## LaOI/HgI2 van der Waals heterostructure
r2SCAN+rVV10 with HSE06 band edges results
conduction band offset of LaOI with respect to HgI2: 1.43 eV

## WSeTe/MoTeS van der Waals heterostructure
r2SCAN+rVV10 with HSE06 band edges results
remark: unreliable, as it has next to no gap
conduction band offset of WSeTe with respect to MoTeS: 1.30 eV

## phosphorene/HfNI van der Waals heterostructure
r2SCAN+rVV10 with HSE06 band edges results
conduction band offset of phosphorene with respect to HfNI: 0.0509 eV

## BiOCl on GeI2
r2SCAN+rVV10 with HSE06 band edges results
conduction band offset of BiOCl with respect to GeI2: -1.11 eV

## InOCl on HfNCl
r2SCAN+rVV10 with HSE06 band edges results
conduction band offset of InOCl with respect to HfNCl: -0.384 eV

## PtTeSe/InSe van der Waals heterostructure
r2SCAN+rVV10 with HSE06 band edges results
conduction band offset of PtTeSe with respect to InSe: -0.399 eV

## SnS2/MoSi2N4 van der Waals heterostructure
r2SCAN+rVV10 with HSE06 band edges results
conduction band offset of SnS2 with respect to MoSi2N4: -1.34 eV

## WSeTe/PtTeSe van der Waals heterostructure
r2SCAN+rVV10 with HSE06 band edges results
remark: unreliable, as it has next to no gap
conduction band offset of WSeTe with respect to PtTeSe: 1.13 eV

## W0.25Mo0.75Se2/BiClTe van der Waals heterostructure
r2SCAN+rVV10 with HSE06 band edges results
conduction band offset of W0.25Mo0.75Se2 with respect to BiClTe: 0.660 eV

## Bi2Te3/WS2 van der Waals heterostructure
r2SCAN+rVV10 with HSE06 band edges results
conduction band offset of Bi2Te3 with respect to WS2: -1.22 eV

## BiClTe on InSe
r2SCAN+rVV10 with HSE06 band edges results
conduction band offset of BiClTe with respect to InSe: -0.387 eV

## SnSe2/PtS2 van der Waals heterostructure
r2SCAN+rVV10 with HSE06 band edges results
conduction band offset of SnSe2 with respect to PtS2: -0.819 eV